| formula | case | theory | remark | result |
|---|---|---|---|---|
| *Mo(NH)F₂ + *H → *Mo(NH)F + *HF over Mo/N-terminated β-phase Mo₂N(001) | - | harmonic transition-state theory on RPBE//rev-vdW-DF2 | - | log10(k_f/s⁻¹) at 200 °C, per site at unit coverages -3.4; log10(k_f/s⁻¹) at 300 °C, per site at unit coverages -0.5; log10(k_f/s⁻¹) at 400 °C, per site at unit coverages 1.6; log10 of the reverse rate constant in s⁻¹ at 300 °C, per site at unit coverages 11.2 |
| reaction Al(C2H5)2(EtCp)* → Al(C2H5)2* + (EtCp)* on Al/Co-terminated CoAl(110) | - | harmonic transition-state theory on rev-vdW-DF2 | this method missed its lab check on barriers | base-10 logarithm of the forward reaction rate constant in s⁻¹ at 200 °C 8.3; base-10 logarithm of the forward reaction rate constant in s⁻¹ at 300 °C 9.3; base-10 logarithm of the forward reaction rate constant in s⁻¹ at 400 °C 10.1; log10 of the reverse rate constant in s⁻¹ at 300 °C, per site at unit coverages 8.6; log10 of the reactive sticking coefficient at 300 °C 0.0 |
| elementary step CH₃N* → CH₂N* + H* at the Hf/N-terminated (100) surface of HfN | - | harmonic transition-state theory on rev-vdW-DF2 | this method missed its lab check on barriers; the program warned about an electronic state | base-10 logarithm of the forward reaction rate constant in s⁻¹ at 200 °C 8.3; base-10 logarithm of the forward reaction rate constant in s⁻¹ at 300 °C 9.0; base-10 logarithm of the forward reaction rate constant in s⁻¹ at 400 °C 9.5; log10 of the reverse rate constant in s⁻¹ at 300 °C, per site at unit coverages 8.1 |
| reaction Hacac* → acac* + H* on Ni/Si-terminated NiSi(111) | Hacac: acetylacetone (enol), acac: acetylacetonate | harmonic transition-state theory on r²SCAN+rVV10//rev-vdW-DF2 | the same calculation in rev-vdW-DF2 missed its lab check on barriers | base-10 logarithm of the forward reaction rate constant in s⁻¹ at 200 °C 10.7; base-10 logarithm of the forward reaction rate constant in s⁻¹ at 300 °C 11.3; base-10 logarithm of the forward reaction rate constant in s⁻¹ at 400 °C 11.7; log10 of the reverse rate constant in s⁻¹ at 300 °C, per site at unit coverages -0.2; log10 of the reactive sticking coefficient at 300 °C 0.0 |
| cyclo[C(CH₂CH₃)(SiCl₃)CHCHCHCH]* decomposition to (EtCp)* and SiCl₃* over Ni-terminated δ-Ni₂Si(100) (indexed with b < a < c) | - | harmonic transition-state theory on rev-vdW-DF2 | this method missed its lab check on barriers; only an estimate, as no saddle converged | base-10 logarithm of the forward reaction rate constant in s⁻¹ at 200 °C -3.2; base-10 logarithm of the forward reaction rate constant in s⁻¹ at 300 °C -0.1; base-10 logarithm of the forward reaction rate constant in s⁻¹ at 400 °C 2.1; log10 of the reverse rate constant in s⁻¹ at 300 °C, per site at unit coverages -12.0; log10 of the reactive sticking coefficient at 300 °C -2.1 |
| surface step CHC* + O* → C2* + OH* on the (111) face of iridium | - | harmonic transition-state theory on RPBE//rev-vdW-DF2 | - | log10(k_f/s⁻¹) at 200 °C, per site at unit coverages -3.1; log10(k_f/s⁻¹) at 300 °C, per site at unit coverages -0.2; log10(k_f/s⁻¹) at 400 °C, per site at unit coverages 1.8; log10 of the reverse rate constant in s⁻¹ at 300 °C, per site at unit coverages 8.0 |
| reaction Ru(CH2CHCHCH2)(PhEt)* → Ru(cyclo[C(CHCH3)CHCHCHCHCH])(CH2CHCHCH2)* + H* on Ru(0001) precovered with 3.8 NH per nm² | 1.59 nm² cell, PhEt: ethylbenzene | harmonic transition-state theory on optB88-vdW//rev-vdW-DF2 | the same calculation in rev-vdW-DF2 missed its lab check on clean surfaces' barriers; may be too fast, as any rise to the separated fragments isn't counted | base-10 logarithm of the forward reaction rate constant in s⁻¹ at 200 °C 12.0; base-10 logarithm of the forward reaction rate constant in s⁻¹ at 300 °C 12.1; base-10 logarithm of the forward reaction rate constant in s⁻¹ at 400 °C 12.2; log10 γ (reaction probability per gas-phase collision with the surface, no blocking by the layer, 300 °C) 0.0 |
| N(CH₃)₂* → CH₃NCH₂* + H* on the Si-terminated NbSi₂(10-12) surface | - | harmonic transition-state theory on r²SCAN+rVV10//rev-vdW-DF2 | the same calculation in rev-vdW-DF2 missed its lab check on barriers | base-10 logarithm of the forward reaction rate constant in s⁻¹ at 200 °C -1.8; base-10 logarithm of the forward reaction rate constant in s⁻¹ at 300 °C 0.8; base-10 logarithm of the forward reaction rate constant in s⁻¹ at 400 °C 2.6; log10 of the reverse rate constant in s⁻¹ at 300 °C, per site at unit coverages 2.4 |
| Si₂H₆* + Br* reaction yielding SiH₃SiH₂* + HBr* on the Si-terminated (021) face of TiSi₂ in the C49 structure (axis convention a < c < b) | - | harmonic transition-state theory on rev-vdW-DF2 | this method missed its lab check on barriers; probably too high; only an estimate, as no saddle converged | log10(k_f/s⁻¹) at 200 °C, per site at unit coverages 7.1; log10(k_f/s⁻¹) at 300 °C, per site at unit coverages 8.1; log10(k_f/s⁻¹) at 400 °C, per site at unit coverages 8.8; log10 of the reverse rate constant in s⁻¹ at 300 °C, per site at unit coverages 13.1 |
| SiH₂CH₃* → SiHCH₃* + H* on the Sc/Si-terminated ScSi(010) surface (lattice constants c < a < b) | - | harmonic transition-state theory on r²SCAN+rVV10//rev-vdW-DF2 | the same calculation in rev-vdW-DF2 missed its lab check on barriers; the program warned about an electronic state | base-10 logarithm of the forward reaction rate constant in s⁻¹ at 200 °C 9.8; base-10 logarithm of the forward reaction rate constant in s⁻¹ at 300 °C 10.3; base-10 logarithm of the forward reaction rate constant in s⁻¹ at 400 °C 10.6; log10 of the reverse rate constant in s⁻¹ at 300 °C, per site at unit coverages 9.2 |
| surface step CH₃CN* + O* → CH₂CN* + OH* on the (111) face of copper | - | harmonic transition-state theory on RPBE//rev-vdW-DF2 | a lower minimum lies just before the saddle | log10(k_f/s⁻¹) at 200 °C, per site at unit coverages 8.6; log10(k_f/s⁻¹) at 300 °C, per site at unit coverages 9.1; log10(k_f/s⁻¹) at 400 °C, per site at unit coverages 9.5 |
| dissociation of adsorbed BHOC(CH₃)(CHC(CH₃)(O)) into acac* and BH* on Rh(111) | acac: acetylacetonate | harmonic transition-state theory on RPBE//rev-vdW-DF2 | - | base-10 logarithm of the forward reaction rate constant in s⁻¹ at 200 °C 0.5; base-10 logarithm of the forward reaction rate constant in s⁻¹ at 300 °C 2.8; base-10 logarithm of the forward reaction rate constant in s⁻¹ at 400 °C 4.5; log10 of the reverse rate constant in s⁻¹ at 300 °C, per site at unit coverages 7.3 |
| loss of one H atom from adsorbed CH₃CHO to the Mo(110) surface, leaving CH₂CHO* and H* | - | harmonic transition-state theory on RPBE//rev-vdW-DF2 | - | base-10 logarithm of the forward reaction rate constant in s⁻¹ at 200 °C 9.0; base-10 logarithm of the forward reaction rate constant in s⁻¹ at 300 °C 9.6; base-10 logarithm of the forward reaction rate constant in s⁻¹ at 400 °C 10.0; log10 of the reverse rate constant in s⁻¹ at 300 °C, per site at unit coverages 6.1; log10 of the reactive sticking coefficient at 300 °C 0.0 |
| surface reaction Al(N(CH₃)₂)3(ads) + TiCl₄(ads) → Al(N(CH₃)₂)3Cl(ads) + TiCl₃(ads) on Al-terminated Al₃Ti(110) | - | harmonic transition-state theory on r²SCAN+rVV10//rev-vdW-DF2 | the same calculation in rev-vdW-DF2 missed its lab check on barriers | log10(k_f/s⁻¹) at 200 °C, per site at unit coverages -1.5; log10(k_f/s⁻¹) at 300 °C, per site at unit coverages 1.1; log10(k_f/s⁻¹) at 400 °C, per site at unit coverages 3.0 |
| reaction SiN(CH3)2* → N(CH3)2* + Si* on Si-terminated TiSi(210) (axes b < c < a) | - | harmonic transition-state theory on rev-vdW-DF2 | this method missed its lab check on barriers | base-10 logarithm of the forward reaction rate constant in s⁻¹ at 200 °C 5.2; base-10 logarithm of the forward reaction rate constant in s⁻¹ at 300 °C 6.6; base-10 logarithm of the forward reaction rate constant in s⁻¹ at 400 °C 7.7; log10 of the reverse rate constant in s⁻¹ at 300 °C, per site at unit coverages 9.0 |
| reaction Al(C2H5)2(Cp)* → Al(C2H5)2* + (Cp)* on Al/Sc-terminated Al3Sc(111) | - | harmonic transition-state theory on optB88-vdW//rev-vdW-DF2 | the same calculation in rev-vdW-DF2 missed its lab check on barriers | base-10 logarithm of the forward reaction rate constant in s⁻¹ at 200 °C 12.4; base-10 logarithm of the forward reaction rate constant in s⁻¹ at 300 °C 12.6; base-10 logarithm of the forward reaction rate constant in s⁻¹ at 400 °C 12.8; log10 of the reverse rate constant in s⁻¹ at 300 °C, per site at unit coverages 2.6; log10 of the reactive sticking coefficient at 300 °C 0.0 |
| loss of one Cl atom from adsorbed SiHCl₂ to the W(110) surface, leaving SiHCl* and Cl* | - | harmonic transition-state theory on r²SCAN+rVV10//rev-vdW-DF2 | the same calculation in rev-vdW-DF2 missed its lab check on barriers; the saddle is mainly another motion than the bond's breaking | base-10 logarithm of the forward reaction rate constant in s⁻¹ at 200 °C 12.5; base-10 logarithm of the forward reaction rate constant in s⁻¹ at 300 °C 12.4; base-10 logarithm of the forward reaction rate constant in s⁻¹ at 400 °C 12.4; log10 of the reverse rate constant in s⁻¹ at 300 °C, per site at unit coverages 1.9 |
| Si₃H₈(ads) → SiH₃SiH₂(ads) + SiH₃(ads) on PtSi(011) with Si termination, axes b < a < c | - | harmonic transition-state theory on RPBE//rev-vdW-DF2 | the reactant is unbound in this method, so this means little | base-10 logarithm of the forward reaction rate constant in s⁻¹ at 200 °C 3.6; base-10 logarithm of the forward reaction rate constant in s⁻¹ at 300 °C 5.2; base-10 logarithm of the forward reaction rate constant in s⁻¹ at 400 °C 6.2 |
| acetylacetonate detachment step on Al–Ni-terminated NiAl(110) (Al(N(CH₃)₂)2(acac)* → Al(N(CH₃)₂)2* + acac*) | acac: acetylacetonate | harmonic transition-state theory on RPBE//rev-vdW-DF2 | the saddle has no imaginary mode on a rigid slab; the barrier may be too low, as DFT didn't follow the whole path; the saddle is mainly another motion than the bond's breaking | base-10 logarithm of the forward reaction rate constant in s⁻¹ at 200 °C -0.1; base-10 logarithm of the forward reaction rate constant in s⁻¹ at 300 °C 2.3; base-10 logarithm of the forward reaction rate constant in s⁻¹ at 400 °C 3.9; log10 of the reverse rate constant in s⁻¹ at 300 °C, per site at unit coverages 5.5; log10 of the reactive sticking coefficient at 300 °C -18.3 |
| loss of one H atom from adsorbed CNHC to the Ni(111) surface, leaving CNC* and H* | - | harmonic transition-state theory on rev-vdW-DF2 | this method missed its lab check on barriers | base-10 logarithm of the forward reaction rate constant in s⁻¹ at 200 °C 1.6; base-10 logarithm of the forward reaction rate constant in s⁻¹ at 300 °C 3.6; base-10 logarithm of the forward reaction rate constant in s⁻¹ at 400 °C 5.0; log10 of the reverse rate constant in s⁻¹ at 300 °C, per site at unit coverages 0.8 |
| the reaction Al(N(CH3)2)(C2H5)* → Al(N(CH3)2)* + C2H5* on Al-terminated Al3Ta(110) | - | harmonic transition-state theory on r²SCAN+rVV10//rev-vdW-DF2 | the same calculation in rev-vdW-DF2 missed its lab check on barriers; the saddle has no imaginary mode on a rigid slab | base-10 logarithm of the forward reaction rate constant in s⁻¹ at 200 °C 2.3; base-10 logarithm of the forward reaction rate constant in s⁻¹ at 300 °C 4.4; base-10 logarithm of the forward reaction rate constant in s⁻¹ at 400 °C 5.8; log10 of the reverse rate constant in s⁻¹ at 300 °C, per site at unit coverages 12.6 |
| elementary step Al(CH₃)₃Cl* → Al(CH₃)₃* + Cl* at the Al/Rh-terminated (110) surface of RhAl | - | harmonic transition-state theory on optB88-vdW//rev-vdW-DF2 | the same calculation in rev-vdW-DF2 missed its lab check on barriers; a pose with a barely broken bond is lower | base-10 logarithm of the forward reaction rate constant in s⁻¹ at 200 °C 11.1; base-10 logarithm of the forward reaction rate constant in s⁻¹ at 300 °C 11.3; base-10 logarithm of the forward reaction rate constant in s⁻¹ at 400 °C 11.5 |
| Ta(CH₃)Cl* dissociation to TaCl* + CH₃* on TaSi₂(10-12)-Si | - | harmonic transition-state theory on rev-vdW-DF2 | this method missed its lab check on barriers | base-10 logarithm of the forward reaction rate constant in s⁻¹ at 200 °C 7.8; base-10 logarithm of the forward reaction rate constant in s⁻¹ at 300 °C 8.7; base-10 logarithm of the forward reaction rate constant in s⁻¹ at 400 °C 9.4; log10 of the reverse rate constant in s⁻¹ at 300 °C, per site at unit coverages 4.7 |
| splitting of cyclo[CH(SiI)CHCHCHCH] into cyclo[CH(Si)CHCHCHCH] and atomic iodine on silicon-terminated IrSi(011) (all species adsorbed, axes b < a < c) | - | harmonic transition-state theory on optB88-vdW//rev-vdW-DF2 | the same calculation in rev-vdW-DF2 missed its lab check on barriers | base-10 logarithm of the forward reaction rate constant in s⁻¹ at 200 °C 9.0; base-10 logarithm of the forward reaction rate constant in s⁻¹ at 300 °C 9.7; base-10 logarithm of the forward reaction rate constant in s⁻¹ at 400 °C 10.2; log10 of the reverse rate constant in s⁻¹ at 300 °C, per site at unit coverages 9.1 |
| surface reaction MoF₅* + Si* → MoF₄* + SiF* on the Si-terminated (112) surface of tetragonal MoSi₂ | - | harmonic transition-state theory on RPBE//rev-vdW-DF2 | further bonds break past the saddle | log10(k_f/s⁻¹) at 200 °C, per site at unit coverages 6.4; log10(k_f/s⁻¹) at 300 °C, per site at unit coverages 7.6; log10(k_f/s⁻¹) at 400 °C, per site at unit coverages 8.5 |
| the reaction CH3NCH2* → CH2NCH2* + H* on Si-terminated tetragonal WSi2(112) | - | harmonic transition-state theory on optB88-vdW//rev-vdW-DF2 | the same calculation in rev-vdW-DF2 missed its lab check on barriers; the surface itself rearranges | base-10 logarithm of the forward reaction rate constant in s⁻¹ at 200 °C 5.9; base-10 logarithm of the forward reaction rate constant in s⁻¹ at 300 °C 7.1; base-10 logarithm of the forward reaction rate constant in s⁻¹ at 400 °C 7.9 |
| SiH₂N(C(CH₃)(NCH(CH₃)₂))(CH(CH₃)₂)* → SiHN(C(CH₃)(NCH(CH₃)₂))(CH(CH₃)₂)* + H* on Co(0001) | - | harmonic transition-state theory on RPBE//rev-vdW-DF2 | the barrier may be far too high, as the path may not begin at the reactant's lowest pose | base-10 logarithm of the forward reaction rate constant in s⁻¹ at 200 °C 0.9; base-10 logarithm of the forward reaction rate constant in s⁻¹ at 300 °C 2.9; base-10 logarithm of the forward reaction rate constant in s⁻¹ at 400 °C 4.4; log10 of the reverse rate constant in s⁻¹ at 300 °C, per site at unit coverages -2.5 |
| the reaction MoO2Cl2* + Si* → MoO2Cl* + SiCl* on Si-terminated Mo3Si(110) | - | harmonic transition-state theory on r²SCAN+rVV10//rev-vdW-DF2 | the same calculation in rev-vdW-DF2 missed its lab check on barriers; the barrier may be too low, as DFT didn't follow the whole path | log10(k_f/s⁻¹) at 200 °C, per site at unit coverages 4.1; log10(k_f/s⁻¹) at 300 °C, per site at unit coverages 5.6; log10(k_f/s⁻¹) at 400 °C, per site at unit coverages 6.6; log10 of the reverse rate constant in s⁻¹ at 300 °C, per site at unit coverages 4.2 |
| OH(a) → H(a) + O(a) dissociation step on the Pt(111) facet | - | harmonic transition-state theory on rev-vdW-DF2 | this method missed its lab check on barriers | base-10 logarithm of the forward reaction rate constant in s⁻¹ at 200 °C 3.9; base-10 logarithm of the forward reaction rate constant in s⁻¹ at 300 °C 5.5; base-10 logarithm of the forward reaction rate constant in s⁻¹ at 400 °C 6.6; log10 of the reverse rate constant in s⁻¹ at 300 °C, per site at unit coverages 4.3 |
| hydrogen transfer from adsorbed N(CH₃)₂ to the N-terminated ε-TaN(10-11) surface to form adsorbed CH₃NCH₂ | - | harmonic transition-state theory on r²SCAN+rVV10//rev-vdW-DF2 | the same calculation in rev-vdW-DF2 missed its lab check on barriers | base-10 logarithm of the forward reaction rate constant in s⁻¹ at 200 °C 3.2; base-10 logarithm of the forward reaction rate constant in s⁻¹ at 300 °C 4.8; base-10 logarithm of the forward reaction rate constant in s⁻¹ at 400 °C 6.0; log10 of the reverse rate constant in s⁻¹ at 300 °C, per site at unit coverages -6.4 |
| the reaction SiCl3OC(CH3)(CHC(CH3)(O))* → SiCl2OC(CH3)(CHC(CH3)(O))* + Cl* on Ru/Si-terminated CsCl-type RuSi(110) | - | harmonic transition-state theory on RPBE//rev-vdW-DF2 | a lower, chelated state may have been missed; the reactant is unbound in this method, so this means little | base-10 logarithm of the forward reaction rate constant in s⁻¹ at 200 °C -0.1; base-10 logarithm of the forward reaction rate constant in s⁻¹ at 300 °C 2.1; base-10 logarithm of the forward reaction rate constant in s⁻¹ at 400 °C 3.6 |
| reaction Ti(CH3CH(CH3)O)4* → Ti(CH3CH(CH3)O)3* + CH3CH(CH3)O* on Al-terminated γ-TiAl(110) | - | harmonic transition-state theory on RPBE//rev-vdW-DF2 | - | base-10 logarithm of the forward reaction rate constant in s⁻¹ at 200 °C 6.7; base-10 logarithm of the forward reaction rate constant in s⁻¹ at 300 °C 8.0; base-10 logarithm of the forward reaction rate constant in s⁻¹ at 400 °C 8.8; log10 of the reverse rate constant in s⁻¹ at 300 °C, per site at unit coverages 1.4; log10 of the reactive sticking coefficient at 300 °C -11.2 |